DFT results

Crystal & Space group & Functional & σ$_{abs}$/V for a small spherical nanoparticle in water at λ = 400–700 nm [μm²/μm³] & σ$_{abs}$/V for a small spherical nanoparticle in water at λ = 700–1350 nm [μm²/μm³] \\
\hline
YNiAuIn & F-43m & r²SCAN & 28 & 5.2 \\
orthorhombic La$_3$Pd$_4$Ge$_4$ & #71 & r²SCAN & 19 & 8.3 \\
rhombohedral Pd$_3$AuBi$_2$Sb$_6$ & #148 & r²SCAN & 10 & 3.2 \\
rhombohedral CaLa$_4$Y$_3$Se$_8$ & #166 & r²SCAN+rVV10 & 35 & 19 \\
hexagonal TiPdZn & #194 & r²SCAN & 17 & 4.2 \\
hexagonal Sc$_4$C$_2$SbS & #187 & r²SCAN & 18 & 6.9 \\
DyPdGa & Pnma & r²SCAN & 24 & 5.2 \\
tetragonal NbNi$_{15}$Sn$_4$ & #123 & r²SCAN & 16 & 2.9 \\
tetragonal Pd$_7$ZnP$_2$Te$_2$ & #139 & r²SCAN & 17 & 3.5 \\
LaCu2Zn3 & P6/mmm & r²SCAN & 22 & 4.4 \\
tetragonal MgNiGe$_2$ & #129 & r²SCAN & 13 & 4.6 \\
cubic BaLaB$_{12}$ & #225 & r²SCAN & 7.7 & 20 \\
LaPt2Zn4 & P42/mnm & r²SCAN & 18 & 5.3 \\
orthorhombic Sc$_6$NiPd$_5$ & #71 & r²SCAN & 29 & 7.3 \\
Y17Al12 & I-43m & r²SCAN & 16 & 4.6 \\
VW4Mo2 & P-1 & r²SCAN & 10 & 4.2 \\
RhPt3B2 & Pm & r²SCAN & 16 & 6.3 \\
triclinic CaYbC$_2$Br & #2 & r²SCAN & 19 & 17 \\
cubic Ca$_3$Pd$_6$Ga$_2$ & #229 & r²SCAN & 24 & 7.2 \\
Mn4Al13Si4 & F-43m & r²SCAN & 8.9 & 3.8 \\
hexagonal Ca$_2$Pd$_6$P$_3$ & #189 & r²SCAN & 16 & 5.1 \\
BaY2Si6 & P6/mmm & r²SCAN & 19 & 3.4 \\
LaScPt & P4/nmm & r²SCAN & 21 & 6.2 \\
tetragonal La$_4$Ni$_3$Sb$_8$ & #121 & r²SCAN+rVV10 & 20 & 6.2 \\
TiNbCu2Sn4 & P4mm & r²SCAN & 10 & 3.1 \\
tetragonal Ba$_2$Pt$_4$In$_3$Ge & #115 & r²SCAN & 27 & 4.9 \\
rhombohedral SiAsPo$_3$ & #148 & r²SCAN+rVV10 & 9.8 & 2.4 \\
BaCuAl & P213 & r²SCAN & 22 & 4.1 \\
hexagonal Nd$_5$Sb$_3$ & #193 & r²SCAN+rVV10 & 14 & 7.4 \\
rhombohedral Sr$_3$PdPt$_8$ & #166 & r²SCAN & 18 & 4.0 \\
PdInGa4 & I4/mcm & r²SCAN & 8.2 & 2.3 \\
hexagonal SrAg$_4$Al$_6$ & #187 & r²SCAN & 13 & 3.5 \\